LDA gives a neutral Sn vacancy in SnGeO4 in Cmmm (24-atom cell) a largest spin moment on one atom of 0.599 μB.

PBEsol gives a sheet of AgCuI2 in P21/m (2 layers) a computed band gap of 1.38 eV.